Computed values

Calculations on ThCoSn (P-62m, hexagonal) with r2SCAN yield a net magnetic moment of 0.00 μB/atom.